r2SCAN meta-GGA predicts that the (112) facet of BaPtSn3 (I4mm, #107) has an E_surf of 0.7 J/m2.
r2SCAN meta-GGA predicts that Dy2O3 (P-3m1) (remark: 4f moments left out) has a total magnetic moment per atom of 0.0 μB per atom.
r2SCAN meta-GGA predicts that the (30-31) facet of D019 Ti3Ga (P6_3/mmc, #194) has an E_surf of 2.1 J/m2.
r2SCAN+U gives PbMnTeO6 (P312) a modulus of rigidity of 51 GPa and a Young's modulus of 133 GPa.
r2SCAN meta-GGA gives Y2Co2Si2C (C2/m, #12) a K0 of 127 GPa.
r2SCAN+U+rVV10 predicts that spinel CdFe2O4 has an atomic volume of 12 Å3/atom.
r2SCAN+U gives PbFe3(PO4)(SO4)(OH)6 (R3m) a density of 4.28 g cm⁻³ and a decomposition energy (negative if stable) of -8 meV atom⁻¹. In experiments on PbFe3(PO4)(SO4)(OH)6 (R3m), the density is 4.295 g/cm³ (corkite).
r2SCAN+rVV10, harmonic predicts that BaTl2Sb (P4/mmm, #123) has a r2SCAN wavenumber of the lowest Γ-point optical phonon (negative when imaginary) of -74 cm-1, a r2SCAN wavenumber of the highest optical mode at Γ excluding the non-analytical term of 112 cm-1, a softest cell-doubling zone-boundary phonon in r2SCAN (imaginary frequencies given as negative) of -30 cm-1, a max. imag. phonon freq. (r2SCAN, listed as negative, 0 if none) of -74 cm-1 and a maximum phonon wavenumber at the r2SCAN level of 122 cm-1.